Calculated properties

HSE06 hybrid DFT gives Li₂Ag₈Be₅Ge₄SiS₂₀ (C2) a calculated band-gap energy (incl. SOC) of 2.96 eV, a density of 4.02 g/cm^3 and a decomposition energy ΔEd (compound minus competing phases) of 0 meV per atom.